Simulation summary

| compound | space group | functional | remark | enthalpy of formation [eV per atom] |
|---|---|---|---|---|
| Ga2Al2N3As | Cm | r2SCAN+SOC | doubtful: it includes the strain energy of another functional's geometry | -0.6 |
| Li6AsPO8 | No. 6 | PBE+D3(BJ) | doubtful: it includes the strain energy of another functional's geometry | -2.2 |